Calculated properties

Q: What does WC give for CuF3 (copper(III) fluoride) in R-3c (+1.2% biaxial strain in the (10-10) plane)?
A: The energy relative to the unstrained structure is 1.002 meV per atom and the average in-plane stress (tensile positive) is 1.305 GPa.

Q: What does GGA-PBEsol give for potassium silver carbide (KAgC2) in P4/mmm (-2.25% biaxial strain in the (110) plane, other dimensions held)?
A: The energy relative to the unstrained structure is 14.53 meV per atom and the average in-plane stress (tensile positive) is -4.712 GPa.

Q: What does GGA-PBEsol give for TlInCl3 in R3 (-0.75% biaxial strain in the (0001) plane)?
A: The energy relative to the unstrained structure is 0.207 meV per atom and the average in-plane stress (tensile positive) is -0.137 GPa.

Task: estimate the PET-OMAD-S (machine-learned potential) result for ordered Ba0.5Sr0.5HfO3 in R3 (+1.5% shear strain between [0001] and [11-20]).
Answer: energy relative to the unstrained structure 0.534 meV per atom and shear stress 0.734 GPa

Task: estimate the r2SCAN+D3(BJ) result for BSe in R-3m (+2% biaxial strain in the (0001) plane, other dimensions held).
Answer: energy relative to the unstrained structure 11.03 meV per atom and average in-plane stress (tensile positive) 5.297 GPa

Task: estimate the mBEEF result for MgCN2 in R-3m (+1% biaxial strain in the (11-20) plane, other dimensions held).
Answer: energy relative to the unstrained structure 1.440 meV per atom and average in-plane stress (tensile positive) 3.223 GPa

Task: estimate the MACE-MPA-0 (machine-learned potential) result for WSe3 (tungsten triselenide) in Im-3 (-3% biaxial strain in the (001) plane, other dimensions held).
Answer: energy relative to the unstrained structure 22.45 meV per atom and average in-plane stress (tensile positive) -5.919 GPa

Task: estimate the r²SCAN result for SiC in P3m1 (-3% uniaxial strain along [11-20]).
Answer: energy relative to the unstrained structure 15.32 meV per atom and σ (uniaxial, tension positive) -16.17 GPa

Q: What does GGA-PBEsol give for Cd2SnSiP4 in I-4 (+2.4% biaxial strain in the (110) plane, other dimensions held)?
A: The energy relative to the unstrained structure is 13.28 meV per atom and the average in-plane stress (tensile positive) is 3.674 GPa.

Task: estimate the r2SCAN+D3(BJ)-ATM result for Cs4Cu3Ag intermetallic in Pmm2 (+2% biaxial strain in the (001) plane) (remark: doubtful).
Answer: energy relative to the unstrained structure 1.991 meV per atom

Q: What does SevenNet-l3i5 (machine-learned potential) give for orthorhombic platinum silicide (+3% biaxial strain in the (100) plane, other dimensions held)?
A: The energy relative to the unstrained structure is 24.93 meV per atom and the average in-plane stress (tensile positive) is 7.714 GPa.

Task: estimate the HSEsol result for In2NP in P3m1 (+1.5% biaxial strain in the (0001) plane, other dimensions held).
Answer: energy relative to the unstrained structure 5.963 meV per atom and average in-plane stress (tensile positive) 3.106 GPa

Task: estimate the PET-OMat-S (machine-learned potential) result for WC-type tantalum carbide (+3.38% shear strain between [11-20] and [1-100]).
Answer: energy relative to the unstrained structure 5.939 meV per atom and shear stress 4.961 GPa

Q: What does r²SCAN give for magnesium vanadium sulfide (MgV2S6) in C2/m (+3% biaxial strain in the (001) plane)?
A: The energy relative to the unstrained structure is 7.497 meV per atom and the average in-plane stress (tensile positive) is 1.663 GPa.

Task: estimate the r²SCAN result for fergusonite LaNbO4 in C2/c (-1% biaxial strain in the (010) plane).
Answer: energy relative to the unstrained structure 2.275 meV per atom and average in-plane stress (tensile positive) -2.632 GPa

Task: estimate the r²SCAN result for CdZn5S4Se2 in P3m1 (+2.25% shear strain between [0001] and [11-20]).
Answer: energy relative to the unstrained structure 0.810 meV per atom and shear stress 0.536 GPa